Relaxed structures from a DFT study of Ni on B's site in Al7BN8 (Cm)

They can include metastable forms and reference structures, such as a clean host or a free molecule. Learned potentials proposed many of the starting structures, and made any amorphous part.

A periodic cell (Al42B5N48Ni, net moment 3 μB), relaxed in HSE06 with forces of up to 0.12 eV/Å left:
96
Lattice="9.7657 0 0.0055 4.8829 -9.1373 0.0027 -0.0177 0 -10.5579" pbc="T T T"
Al 5.003 -6.084 -10.539
N 12.896 -6.092 -10.535
Al 9.885 -3.054 -10.538
N 8.012 -3.047 -10.538
N 3.12 0 -10.53
Al 5.003 -0.001 -10.54
Al 7.364 -7.606 -9.695
N 10.387 -7.588 -9.663
Al 12.253 -7.584 -9.66
N 5.505 -1.551 -9.667
Al 7.372 -1.555 -9.664
Al 2.482 -1.534 -9.7
N 5.48 -7.633 -9.636
Al 2.48 -4.615 -9.644
N 10.364 -4.597 -9.627
N 5.482 -4.54 -9.629
Al 7.364 -4.523 -9.639
N 10.365 -1.505 -9.635
Al 4.892 -7.578 -7.869
Al 9.891 -7.585 -7.88
N 8.005 -7.508 -7.928
Al 4.947 -4.587 -7.851
N 3.123 -1.631 -7.934
Al 5.008 -1.553 -7.883
Al 9.774 -1.562 -7.869
N 12.754 -7.479 -7.8
N 3.031 -4.748 -7.795
Al 9.828 -4.552 -7.849
N 7.913 -4.389 -7.789
N 7.87 -1.656 -7.803
N 5.535 -6.097 -6.99
N 10.594 -6.073 -6.998
B 12.209 -6.088 -7.004
Al 7.376 -6.021 -6.984
Al 2.493 -3.116 -6.988
N 5.712 -3.064 -7.002
B 7.327 -3.045 -7.006
N 10.419 -3.041 -6.989
N 0.579 -0.002 -7.015
Ni 2.522 -0.001 -7.023
N 5.488 0 -6.988
Al 7.36 0.001 -6.976
N 12.745 -6.097 -5.4
N 7.864 -3.041 -5.402
Al 4.876 -6.092 -5.272
N 8.007 -6.093 -5.253
N 3.126 -3.046 -5.257
Al 5.007 -3.049 -5.252
Al 9.76 -3.047 -5.271
Al 9.889 -6.089 -5.249
Al 0.066 -0.001 -5.223
Al 4.914 0 -5.222
N 7.963 0 -5.235
N 3.04 0 -5.143
N 5.501 -4.596 -4.358
Al 7.383 -4.592 -4.364
Al 2.5 -4.545 -4.367
N 10.384 -4.543 -4.356
N 5.486 -7.59 -4.349
Al 7.371 -7.552 -4.296
N 10.391 -7.618 -4.338
Al 12.26 -7.634 -4.344
Al 2.488 -1.587 -4.302
N 5.509 -1.519 -4.341
Al 7.378 -1.503 -4.347
N 10.368 -1.549 -4.346
Al 4.96 -7.624 -2.567
Al 9.848 -7.594 -2.564
Al 4.963 -4.561 -2.582
Al 9.845 -4.578 -2.58
Al 4.964 -1.545 -2.569
Al 9.841 -1.515 -2.564
N 12.811 -7.747 -2.501
N 7.928 -7.457 -2.475
N 7.928 -4.692 -2.523
N 3.045 -4.447 -2.526
N 3.044 -1.679 -2.481
N 7.926 -1.389 -2.505
N 5.714 -6.087 -1.733
B 7.351 -6.081 -1.709
N 10.436 -6.082 -1.71
Al 12.274 -6.089 -1.7
B 2.468 -3.058 -1.714
N 5.555 -3.055 -1.714
N 10.597 -3.051 -1.732
Al 7.393 -3.048 -1.704
N 0.671 0 -1.716
Al 2.509 0 -1.702
N 5.712 -0.001 -1.738
B 7.347 0.001 -1.719
N 2.983 -3.078 -0.152
N 7.865 -6.061 -0.146
N 7.878 0 -0.128
Al 9.768 -6.087 -0.002
Al 4.885 -3.052 -0.006
Al 0.011 -0.001 0

A periodic cell (Al42B5N48Ni, charge -1, net moment 2 μB), relaxed in HSE06:
96
Lattice="9.7657 0 0.0055 4.8829 -9.1373 0.0027 -0.0177 0 -10.5579" pbc="T T T"
Al 4.884 -9.136 -10.549
Al 5.003 -6.083 -10.537
N 12.895 -6.088 -10.534
Al 9.885 -3.055 -10.536
N 8.012 -3.049 -10.537
N 3.118 -0.001 -10.523
Al 5.002 0 -10.539
Al 7.371 -7.59 -9.683
N 10.398 -7.589 -9.67
Al 12.26 -7.584 -9.657
Al 2.487 -1.552 -9.694
Al 7.378 -1.552 -9.662
N 5.519 -1.547 -9.676
N 5.481 -7.628 -9.636
Al 2.483 -4.611 -9.637
N 10.363 -4.599 -9.623
N 5.479 -4.537 -9.626
Al 7.364 -4.526 -9.633
N 10.363 -1.509 -9.635
N 8.029 -7.41 -7.969
N 3.151 -1.746 -7.989
Al 4.893 -7.592 -7.856
Al 9.873 -7.572 -7.885
Al 4.995 -1.571 -7.892
Al 9.775 -1.547 -7.856
N 12.742 -7.479 -7.801
N 3.021 -4.771 -7.787
Al 4.935 -4.583 -7.846
Al 9.818 -4.557 -7.844
N 7.904 -4.371 -7.785
N 7.86 -1.66 -7.806
N 5.533 -6.091 -6.993
N 10.6 -6.073 -6.996
B 12.212 -6.097 -7.009
Al 7.377 -6.018 -6.989
Al 2.494 -3.127 -6.995
N 5.719 -3.067 -6.999
B 7.328 -3.044 -7.011
N 10.416 -3.047 -6.992
N 0.527 -0.002 -7.023
Ni 2.56 -0.011 -7.046
N 5.476 -0.003 -6.994
Al 7.364 -0.002 -6.971
N 12.751 -6.098 -5.392
N 7.869 -3.039 -5.395
Al 4.879 -6.097 -5.277
Al 9.888 -6.09 -5.252
N 3.124 -3.047 -5.255
Al 5.006 -3.046 -5.256
Al 9.764 -3.039 -5.274
Al 9.783 -9.136 -5.21
N 8.007 -6.086 -5.249
Al 0.076 0.001 -5.249
N 7.958 0 -5.224
N 7.943 -9.133 -5.062
N 5.498 -4.595 -4.359
Al 7.38 -4.589 -4.368
Al 2.498 -4.546 -4.372
N 10.382 -4.54 -4.356
N 5.481 -7.589 -4.344
Al 7.374 -7.563 -4.303
N 10.399 -7.611 -4.333
Al 12.263 -7.634 -4.344
Al 2.492 -1.571 -4.306
N 5.516 -1.525 -4.336
Al 7.38 -1.503 -4.346
N 10.366 -1.547 -4.341
Al 4.959 -7.624 -2.567
Al 9.84 -7.592 -2.568
Al 4.961 -4.561 -2.583
Al 9.843 -4.576 -2.581
Al 4.957 -1.544 -2.571
Al 9.843 -1.512 -2.564
N 12.808 -7.748 -2.497
N 7.92 -7.442 -2.469
N 7.927 -4.682 -2.528
N 3.044 -4.455 -2.533
N 3.038 -1.692 -2.474
N 7.926 -1.389 -2.499
N 5.559 -9.136 -1.711
Al 7.399 -9.136 -1.699
N 10.593 -9.136 -1.738
N 5.71 -6.085 -1.733
B 7.354 -6.079 -1.708
N 10.435 -6.08 -1.71
Al 12.273 -6.09 -1.697
B 2.472 -3.061 -1.713
N 5.552 -3.055 -1.713
N 10.594 -3.052 -1.732
Al 7.39 -3.046 -1.7
B 7.349 0.001 -1.715
N 7.863 -6.053 -0.16
N 2.98 -3.086 -0.17
N 12.769 -9.136 -0.127
Al 9.764 -6.089 0.002
Al 4.881 -3.047 -0.001

A periodic cell (Al42B5N48Ni, charge -2, net moment 1 μB), relaxed in HSE06:
96
Lattice="9.7657 0 0.0055 4.8829 -9.1373 0.0027 -0.0177 0 -10.5579" pbc="T T T"
N 3.126 0 -10.554
Al 5.005 0 -10.55
Al 4.999 -6.076 -10.545
N 12.889 -6.079 -10.538
N 8.007 -3.057 -10.542
Al 9.882 -3.061 -10.542
N 5.47 -7.621 -9.652
Al 7.365 -7.616 -9.669
N 10.411 -7.595 -9.683
Al 12.265 -7.582 -9.664
Al 7.382 -1.555 -9.667
Al 2.482 -1.521 -9.673
N 5.529 -1.542 -9.686
Al 2.48 -4.598 -9.636
N 10.357 -4.605 -9.629
N 5.474 -4.532 -9.631
Al 7.363 -4.537 -9.633
N 10.353 -1.515 -9.649
N 8.07 -7.332 -8.018
N 3.187 -1.807 -8.023
Al 4.89 -7.591 -7.867
Al 9.88 -7.574 -7.891
Al 4.927 -4.574 -7.851
Al 4.997 -1.564 -7.895
Al 9.774 -1.545 -7.865
N 12.736 -7.464 -7.811
N 3.015 -4.775 -7.786
Al 9.81 -4.564 -7.848
N 7.897 -4.362 -7.784
N 7.854 -1.673 -7.814
Ni 2.482 -0.003 -7.275
N 5.318 -9.136 -7.036
N 5.532 -6.086 -7.003
N 10.606 -6.071 -7.001
B 12.21 -6.096 -7.025
Al 7.379 -6.021 -6.993
Al 2.496 -3.116 -6.996
N 5.723 -3.067 -7.003
N 10.415 -3.051 -7.001
B 7.326 -3.041 -7.027
N 5.501 -0.001 -7
Al 7.393 0 -6.973
N 12.758 -6.1 -5.391
N 7.875 -3.037 -5.394
Al 4.883 -6.099 -5.285
N 8.008 -6.081 -5.25
Al 9.89 -6.093 -5.261
N 3.126 -3.056 -5.254
Al 5.007 -3.045 -5.264
Al 9.765 -3.038 -5.282
Al 0.092 0 -5.262
Al 4.879 0 -5.228
N 7.963 0 -5.215
N 3.085 0 -4.966
Al 2.497 -4.552 -4.377
N 5.498 -4.595 -4.363
Al 7.38 -4.585 -4.375
N 10.381 -4.542 -4.361
Al 7.38 -1.503 -4.352
N 5.479 -7.586 -4.346
Al 7.375 -7.569 -4.312
N 10.404 -7.607 -4.341
Al 12.263 -7.635 -4.349
Al 2.492 -1.568 -4.315
N 10.362 -1.551 -4.344
N 5.522 -1.53 -4.344
Al 4.958 -7.623 -2.573
Al 9.83 -7.592 -2.582
Al 4.956 -4.561 -2.589
Al 9.839 -4.577 -2.586
Al 4.947 -1.545 -2.585
Al 9.842 -1.515 -2.571
N 12.807 -7.749 -2.497
N 7.912 -7.422 -2.469
N 7.925 -4.671 -2.538
N 3.042 -4.466 -2.541
N 3.029 -1.715 -2.472
N 7.925 -1.388 -2.501
N 5.708 0 -1.754
N 5.704 -6.081 -1.74
B 7.353 -6.085 -1.707
N 10.428 -6.083 -1.712
Al 12.268 -6.091 -1.701
B 2.471 -3.052 -1.71
N 5.545 -3.054 -1.716
N 10.587 -3.056 -1.737
Al 7.385 -3.045 -1.704
N 0.677 0.001 -1.724
Al 2.519 0 -1.728
B 7.349 0 -1.724
N 7.849 -6.059 -0.171
N 2.967 -3.079 -0.174
N 7.889 0 -0.138
Al 9.749 -6.1 0.003
Al 4.866 -3.037 0
Al 0.019 0.001 -0.001

A periodic cell (Al42B5N48Ni, charge -3), relaxed in HSE06:
96
Lattice="9.7657 0 0.0055 4.8829 -9.1373 0.0027 -0.0177 0 -10.5579" pbc="T T T"
Al 4.882 -9.136 -10.55
Al 4.848 -3.041 -10.553
N 8.001 -9.132 -10.531
Al 4.998 -6.078 -10.547
N 8.001 -3.063 -10.524
Al 9.877 -3.052 -10.534
Al 4.997 -0.009 -10.54
Al 7.367 -7.609 -9.66
N 10.41 -7.598 -9.685
Al 12.266 -7.583 -9.692
Al 2.483 -4.601 -9.665
N 5.522 -1.549 -9.667
N 5.472 -7.618 -9.643
N 10.357 -4.602 -9.631
N 5.479 -4.538 -9.623
Al 7.366 -4.546 -9.622
Al 7.377 -1.565 -9.643
Al 2.481 -1.514 -9.643
N 10.35 -1.511 -9.632
N 8.068 -7.332 -8.007
N 3.184 -1.794 -7.988
Al 4.885 -7.586 -7.86
Al 9.882 -7.574 -7.892
Al 4.995 -1.562 -7.876
Al 9.773 -1.545 -7.85
N 12.736 -7.473 -7.845
N 3.017 -4.765 -7.822
Al 4.927 -4.58 -7.843
Al 9.813 -4.563 -7.848
N 7.9 -4.364 -7.773
N 7.854 -1.674 -7.793
Ni 7.36 -9.132 -7.242
N 5.31 -9.133 -7.026
N 10.391 -9.133 -6.989
Al 12.284 -9.122 -6.958
N 5.53 -6.086 -6.984
N 10.596 -6.069 -7.014
B 12.217 -6.092 -7.045
Al 7.378 -6.023 -6.977
Al 2.502 -3.13 -6.983
N 5.723 -3.068 -6.991
N 10.418 -3.053 -6.993
B 7.331 -3.042 -7.007
N 12.741 -6.1 -5.515
N 7.882 -3.036 -5.386
Al 4.856 -6.1 -5.253
Al 9.907 -6.093 -5.257
Al 5.003 -3.047 -5.251
Al 9.778 -3.045 -5.269
Al 0.086 0 -5.25
Al 9.779 -9.133 -5.211
N 12.842 -9.114 -5.191
N 8.018 -6.083 -5.24
N 3.123 -3.08 -5.234
N 3.098 -0.005 -4.964
N 5.51 -4.588 -4.359
Al 7.388 -4.587 -4.36
N 10.397 -4.546 -4.354
N 5.494 -7.598 -4.346
Al 7.385 -7.576 -4.301
N 10.422 -7.605 -4.335
Al 12.3 -7.571 -4.304
Al 2.533 -4.614 -4.331
Al 2.5 -1.575 -4.302
N 10.367 -1.551 -4.337
N 5.527 -1.532 -4.335
Al 7.386 -1.493 -4.338
Al 4.914 -7.595 -2.58
Al 9.854 -7.599 -2.574
Al 4.911 -4.59 -2.591
Al 9.862 -4.573 -2.578
Al 4.94 -1.558 -2.574
Al 9.837 -1.505 -2.56
N 7.931 -7.423 -2.459
N 7.94 -4.684 -2.525
N 3.008 -4.323 -2.466
N 3.027 -1.671 -2.457
N 7.923 -1.43 -2.489
N 12.778 -7.88 -2.431
Al 12.315 -6.091 -1.801
N 5.551 -9.118 -1.717
Al 7.394 -9.117 -1.711
N 5.729 -6.082 -1.726
B 7.367 -6.082 -1.702
N 10.454 -6.084 -1.717
N 5.54 -3.074 -1.711
Al 7.38 -3.07 -1.694
B 2.475 -3.022 -1.694
N 10.57 -3.034 -1.721
N 5.693 -0.027 -1.734
B 7.346 -0.04 -1.702
N 7.868 -6.059 -0.16
N 2.968 -3.049 -0.141
N 7.888 -0.03 -0.106
Al 9.77 -6.099 -0.008
N 12.909 -6.081 -0.024

A periodic cell (Al42B5N48Ni, charge +3), relaxed in HSE06:
96
Lattice="9.7657 0 0.0055 4.8829 -9.1373 0.0027 -0.0177 0 -10.5579" pbc="T T T"
N 12.891 -6.094 -10.544
N 8.009 -3.044 -10.545
N 3.126 -0.001 -10.548
Al 7.336 -7.622 -9.765
Al 2.454 -1.517 -9.767
N 5.477 -7.637 -9.65
N 10.365 -7.585 -9.656
Al 12.25 -7.587 -9.683
Al 2.476 -4.619 -9.66
Al 7.36 -4.521 -9.657
N 5.48 -1.552 -9.657
Al 7.367 -1.554 -9.685
N 10.364 -4.594 -9.633
N 5.483 -4.543 -9.637
N 10.362 -1.499 -9.645
N 7.969 -7.624 -7.881
Al 9.956 -7.591 -7.874
Al 4.889 -7.521 -7.914
Al 4.947 -4.573 -7.872
Al 9.829 -4.561 -7.866
Al 9.773 -1.609 -7.908
N 3.09 -1.51 -7.873
Al 5.076 -1.541 -7.875
N 12.768 -7.484 -7.806
N 3.035 -4.729 -7.806
N 7.914 -4.41 -7.802
N 7.88 -1.651 -7.807
N 5.625 -9.134 -7.009
Ni 7.422 -9.136 -7.028
N 10.403 -9.134 -6.995
Al 12.267 -9.136 -6.983
N 5.533 -6.089 -6.999
N 10.596 -6.074 -7.002
B 12.215 -6.081 -6.98
Al 7.352 -5.985 -6.953
Al 2.47 -3.151 -6.953
N 5.711 -3.064 -7.006
B 7.336 -3.053 -6.984
N 10.417 -3.045 -6.995
N 12.735 -6.093 -5.412
N 7.851 -3.045 -5.416
Al 4.863 -6.085 -5.278
N 8.013 -6.088 -5.259
N 3.131 -3.051 -5.259
Al 5.013 -3.057 -5.252
Al 9.745 -3.051 -5.275
N 3.005 -0.008 -5.291
N 7.994 0.001 -5.258
Al 4.962 -9.136 -5.168
Al 9.895 -6.081 -5.25
Al 4.974 -0.001 -5.249
N 5.488 -7.582 -4.352
N 10.375 -7.628 -4.353
Al 12.261 -7.633 -4.352
Al 2.488 -4.554 -4.358
N 5.492 -4.601 -4.361
Al 7.371 -4.586 -4.356
N 10.374 -4.536 -4.359
N 5.495 -1.51 -4.357
Al 7.38 -1.503 -4.354
Al 7.345 -7.494 -4.291
Al 2.46 -1.646 -4.291
N 10.368 -1.554 -4.349
Al 4.942 -7.621 -2.56
Al 9.849 -7.6 -2.567
Al 4.953 -4.554 -2.582
Al 9.834 -4.581 -2.58
Al 4.965 -1.537 -2.571
Al 9.826 -1.516 -2.556
N 12.798 -7.747 -2.519
N 7.927 -7.475 -2.501
N 7.915 -4.703 -2.521
N 3.031 -4.434 -2.522
N 3.043 -1.66 -2.505
N 7.916 -1.39 -2.52
N 5.716 -6.086 -1.746
B 7.33 -6.066 -1.731
N 10.428 -6.086 -1.719
Al 12.263 -6.092 -1.707
B 2.445 -3.081 -1.73
N 5.546 -3.049 -1.722
Al 7.381 -3.048 -1.709
N 10.598 -3.05 -1.741
N 0.665 0.001 -1.723
Al 2.501 0 -1.723
N 5.712 0.001 -1.748
B 7.335 -0.003 -1.737
N 7.866 -6.068 -0.143
N 2.982 -3.073 -0.147
N 7.857 -0.002 -0.141
Al 5.012 -6.074 0.001
Al 9.767 -6.078 -0.012
Al 4.885 -3.059 -0.016
Al 9.895 -3.062 0.005
Al 5.026 0 0.003
Al 9.75 -0.001 -0.014

A periodic cell (Al42B5N48Ni, charge +2, net moment 1 μB), relaxed in HSE06 with forces of up to 0.24 eV/Å left:
96
Lattice="9.7657 0 0.0055 4.8829 -9.1373 0.0027 -0.0177 0 -10.5579" pbc="T T T"
Al 5.002 -6.082 -10.541
N 12.892 -6.094 -10.536
Al 9.885 -3.059 -10.539
N 8.009 -3.045 -10.538
N 3.12 0 -10.53
Al 5.006 -0.002 -10.541
Al 7.361 -7.605 -9.71
N 10.384 -7.591 -9.657
Al 12.259 -7.588 -9.664
N 5.496 -1.553 -9.66
Al 7.373 -1.551 -9.666
Al 2.478 -1.533 -9.716
N 5.479 -7.636 -9.643
Al 2.484 -4.617 -9.641
N 10.364 -4.597 -9.626
N 5.484 -4.545 -9.629
Al 7.369 -4.522 -9.639
N 10.362 -1.507 -9.64
Al 4.9 -7.551 -7.888
Al 9.89 -7.581 -7.88
N 7.979 -7.524 -7.924
Al 4.946 -4.583 -7.853
N 3.089 -1.612 -7.927
Al 5.007 -1.559 -7.882
Al 9.779 -1.592 -7.885
N 12.763 -7.494 -7.799
N 3.029 -4.749 -7.795
Al 9.827 -4.56 -7.849
N 7.91 -4.391 -7.792
N 7.872 -1.648 -7.801
N 5.535 -6.093 -6.992
N 10.597 -6.08 -7.002
B 12.216 -6.084 -6.99
Al 7.371 -6.01 -6.979
Al 2.485 -3.129 -6.98
N 5.711 -3.061 -7.007
B 7.333 -3.054 -6.995
N 10.416 -3.049 -6.99
N 0.629 -0.006 -7.011
Ni 2.566 0 -7.022
N 5.47 -0.001 -6.993
Al 7.35 -0.002 -6.979
N 12.736 -6.096 -5.405
N 7.853 -3.045 -5.409
Al 4.87 -6.093 -5.279
N 8.009 -6.094 -5.255
Al 9.892 -6.089 -5.253
Al 5.007 -3.051 -5.255
N 3.125 -3.046 -5.258
Al 9.752 -3.047 -5.276
Al 0.083 -0.003 -5.193
N 3.009 0.001 -5.163
Al 4.917 -0.002 -5.226
N 7.98 -0.002 -5.248
Al 12.262 -7.635 -4.356
N 5.491 -4.599 -4.36
Al 7.377 -4.593 -4.372
Al 2.494 -4.545 -4.373
N 10.374 -4.541 -4.358
Al 7.378 -1.505 -4.357
N 5.48 -7.585 -4.344
N 10.382 -7.626 -4.343
Al 7.364 -7.536 -4.296
Al 2.48 -1.6 -4.301
N 10.363 -1.557 -4.341
N 5.5 -1.515 -4.348
Al 4.963 -7.617 -2.565
Al 9.852 -7.601 -2.569
Al 4.966 -4.564 -2.587
Al 9.855 -4.572 -2.584
Al 4.972 -1.536 -2.572
Al 9.842 -1.519 -2.563
N 12.796 -7.751 -2.506
N 7.919 -7.457 -2.478
N 7.914 -4.698 -2.52
N 3.031 -4.441 -2.524
N 3.04 -1.677 -2.484
N 7.915 -1.388 -2.51
Al 7.397 -9.133 -1.697
N 5.716 -6.087 -1.735
B 7.357 -6.073 -1.71
N 10.424 -6.086 -1.717
Al 12.277 -6.086 -1.695
B 2.473 -3.068 -1.712
N 5.544 -3.059 -1.72
N 10.6 -3.053 -1.732
Al 7.395 -3.04 -1.699
N 0.664 -0.003 -1.721
N 5.714 -0.002 -1.74
B 7.349 -0.001 -1.719
N 7.865 -6.063 -0.151
N 2.981 -3.08 -0.157
N 7.868 -0.003 -0.139
Al 9.774 -6.086 0.005
Al 4.892 -3.058 0.001
Al 0.005 -0.003 -0.001

A periodic cell (Al42B5N48Ni, charge +3), relaxed in HSE06 with forces of up to 0.13 eV/Å left:
96
Lattice="9.7657 0 0.0055 4.8829 -9.1373 0.0027 -0.0177 0 -10.5579" pbc="T T T"
Al 4.999 -6.082 -10.537
Al 9.753 -6.082 -10.549
N 12.889 -6.094 -10.535
Al 9.882 -3.058 -10.537
N 8.009 -3.044 -10.535
N 3.119 -0.002 -10.531
Al 5.002 -0.004 -10.538
Al 9.747 -0.002 -10.55
Al 7.351 -7.617 -9.716
Al 12.258 -7.587 -9.659
N 5.495 -1.553 -9.658
Al 7.374 -1.553 -9.662
Al 2.472 -1.536 -9.728
N 5.48 -7.636 -9.637
N 10.372 -7.588 -9.65
Al 2.483 -4.619 -9.641
N 10.366 -4.595 -9.627
N 5.483 -4.545 -9.629
Al 7.366 -4.519 -9.635
N 10.364 -1.506 -9.638
Al 9.923 -7.584 -7.862
Al 4.902 -7.544 -7.883
N 7.986 -7.549 -7.892
Al 4.949 -4.582 -7.854
Al 9.834 -4.561 -7.851
N 3.095 -1.603 -7.917
Al 5.028 -1.559 -7.877
Al 9.787 -1.597 -7.884
N 12.769 -7.493 -7.796
N 3.034 -4.75 -7.797
N 7.919 -4.396 -7.792
N 7.883 -1.652 -7.798
N 5.54 -6.091 -6.989
N 10.602 -6.077 -6.997
B 12.221 -6.088 -6.984
Al 7.37 -5.999 -6.966
Al 2.486 -3.147 -6.978
N 5.717 -3.062 -7.005
B 7.337 -3.051 -6.989
N 10.422 -3.051 -6.988
N 0.673 -0.005 -7.006
Ni 2.571 -0.025 -7.044
N 5.496 -0.005 -6.995
Al 7.37 -0.006 -6.978
N 12.738 -6.094 -5.405
N 7.852 -3.042 -5.407
Al 4.87 -6.088 -5.276
N 3.128 -3.048 -5.26
Al 5.011 -3.048 -5.257
Al 9.751 -3.043 -5.276
Al 4.964 -9.133 -5.182
N 7.896 -9.123 -5.197
Al 9.828 -9.129 -5.236
N 8.012 -6.086 -5.249
Al 9.895 -6.082 -5.249
N 7.986 0.001 -5.246
Al 12.262 -7.633 -4.354
N 5.491 -4.595 -4.357
Al 7.374 -4.587 -4.368
Al 2.492 -4.548 -4.371
N 10.372 -4.535 -4.354
Al 7.38 -1.501 -4.355
N 5.481 -7.582 -4.34
N 10.381 -7.622 -4.343
Al 7.355 -7.518 -4.293
Al 2.47 -1.616 -4.308
N 10.365 -1.551 -4.341
N 5.495 -1.507 -4.35
Al 4.956 -7.616 -2.56
Al 9.849 -7.601 -2.568
Al 4.961 -4.562 -2.586
Al 9.858 -4.565 -2.581
Al 4.975 -1.53 -2.573
Al 9.837 -1.514 -2.56
N 12.792 -7.751 -2.504
N 7.919 -7.462 -2.48
N 7.908 -4.705 -2.511
N 3.026 -4.438 -2.525
N 3.041 -1.671 -2.492
N 7.912 -1.386 -2.51
Al 7.39 -9.133 -1.698
B 12.228 -9.131 -1.711
N 5.712 -6.085 -1.733
B 7.348 -6.07 -1.707
N 10.419 -6.084 -1.715
Al 12.273 -6.086 -1.693
B 2.468 -3.069 -1.714
N 5.543 -3.058 -1.722
Al 7.395 -3.033 -1.691
N 10.598 -3.049 -1.731
N 0.66 0 -1.717
N 5.71 0.001 -1.736
N 2.983 -3.078 -0.161
N 7.864 -6.065 -0.142
N 7.862 0.001 -0.135
Al 4.893 -3.059 0.001

A periodic cell (Al42B5N48Ni, charge -3), relaxed in HSE06 with forces of up to 0.20 eV/Å left:
96
Lattice="9.7657 0 0.0055 4.8829 -9.1373 0.0027 -0.0177 0 -10.5579" pbc="T T T"
Al 5.009 0 -10.55
Al 4.995 -6.069 -10.542
Al 9.713 -6.118 -10.535
N 12.883 -6.068 -10.532
N 8 -3.068 -10.536
Al 9.877 -3.068 -10.541
Al 4.83 -3.017 -10.537
N 5.449 -7.619 -9.666
N 10.418 -7.605 -9.674
Al 12.269 -7.577 -9.651
Al 7.391 -1.559 -9.654
N 5.541 -1.53 -9.679
N 10.329 -1.518 -9.668
Al 7.353 -7.686 -9.636
Al 2.473 -4.579 -9.63
Al 7.355 -4.553 -9.628
N 10.348 -4.61 -9.626
N 5.464 -4.525 -9.628
Al 2.468 -1.451 -9.641
N 3.213 -1.905 -8.051
N 8.083 -7.258 -8.032
Al 4.921 -7.592 -7.865
Al 9.853 -7.62 -7.881
Al 4.976 -1.519 -7.886
Al 9.814 -1.537 -7.863
N 12.755 -7.458 -7.807
N 3.009 -4.792 -7.78
Al 4.918 -4.553 -7.847
Al 9.801 -4.582 -7.844
N 7.892 -4.348 -7.78
N 7.878 -1.678 -7.81
Ni 2.529 -0.035 -7.558
N 5.297 -9.131 -7.025
N 5.525 -6.068 -6.998
N 10.607 -6.09 -7.001
B 12.208 -6.11 -7.038
Al 7.369 -6.003 -6.989
Al 2.486 -3.136 -6.991
N 10.409 -3.066 -6.996
N 5.728 -3.048 -7.003
B 7.327 -3.027 -7.039
N 5.568 -0.001 -6.967
Al 7.448 -0.001 -6.962
N 12.757 -6.103 -5.376
N 7.876 -3.033 -5.379
Al 4.99 -9.136 -5.256
Al 4.878 -6.096 -5.282
Al 9.891 -6.096 -5.265
N 3.127 -3.066 -5.252
Al 5.01 -3.04 -5.268
Al 9.761 -3.041 -5.28
N 8.008 -6.071 -5.248
Al 4.881 0 -5.231
N 7.979 0.001 -5.188
N 7.979 -9.136 -4.936
Al 2.497 -4.557 -4.37
N 5.497 -4.59 -4.359
Al 7.379 -4.58 -4.367
N 10.38 -4.546 -4.357
N 5.484 -7.579 -4.345
Al 7.379 -7.564 -4.321
N 10.406 -7.604 -4.333
Al 12.263 -7.635 -4.34
Al 2.496 -1.571 -4.325
N 10.367 -1.556 -4.344
N 5.524 -1.533 -4.337
Al 7.381 -1.501 -4.343
Al 4.958 -7.617 -2.575
Al 9.822 -7.593 -2.579
Al 4.95 -4.555 -2.583
Al 9.833 -4.582 -2.581
Al 4.939 -1.544 -2.583
Al 9.842 -1.519 -2.573
N 12.808 -7.745 -2.489
N 7.905 -7.408 -2.48
N 7.921 -4.663 -2.532
N 3.038 -4.473 -2.536
N 3.022 -1.727 -2.484
N 7.926 -1.39 -2.492
Al 2.517 0.001 -1.765
N 5.713 0.001 -1.756
N 5.556 -9.136 -1.732
B 12.231 -9.136 -1.714
N 5.695 -6.077 -1.74
B 7.348 -6.089 -1.697
N 10.418 -6.087 -1.7
Al 12.259 -6.091 -1.69
N 10.578 -3.06 -1.739
B 2.466 -3.046 -1.701
N 5.535 -3.049 -1.704
Al 7.376 -3.044 -1.693
N 7.835 -6.073 -0.169
N 2.952 -3.063 -0.177
N 12.77 -9.136 -0.136
N 3.165 0.001 -0.067
Al 4.895 -9.136 -0.006
